* FeSbTe(100) slab [P2_1/c], Te-terminated, with Fe beneath: r²SCAN E_surf 0.46 J m⁻²
* LaCuTeSe [P21/c], (11-1) surface, ending in Te over Cu: r2SCAN+rVV10 E_surf 0.60 J m⁻²
* HgCdSe2(110) slab [I-42d], HgCdSe2-terminated, with HgCdSe2 beneath: r2SCAN+rVV10 E_surf 0.38 J m⁻²
* titanium(II) sulfide(0001) slab [P-6m2], terminated by a half layer of S, with Ti beneath: r²SCAN E_surf 1.96 J m⁻²
* YAgBi2(100) slab [P4/nmm], YAgBi2-terminated, with YAgBi2 beneath: r2SCAN+rVV10 E_surf 0.96 J m⁻²
* copper monofluorophosphate(111) slab [P-1], OF-terminated, with Cu beneath: r²SCAN E_surf 0.40 J m⁻²
* ZrRhZn(010) slab [Cmcm], terminated by a half layer of Zn, with Rh beneath: r²SCAN E_surf 1.80 J m⁻²
* Ba2PdGa10 [I4/mmm], (100) surface, ending in Ba2PdGa10 over Ba2PdGa10: r²SCAN E_surf 0.80 J m⁻²
* Sn2Se3S [P-1], (100) surface, ending in 3 Se over S: r2SCAN+rVV10 E_surf 0.13 J m⁻²
* CaFeOSe(010) slab [Cmc2_1], Ca-terminated, with Se beneath: r²SCAN E_surf 0.71 J m⁻²
* Y2P4O13 [C2221], (110) surface, ending in O (out of YPO2) over O, YPO (out of YPO2) and O: r²SCAN E_surf 0.66 J m⁻²
* rhodium monotelluride(10-10) slab [P6_3/mmc], Te-terminated, with 2 Rh beneath: r²SCAN E_surf 0.52 J m⁻²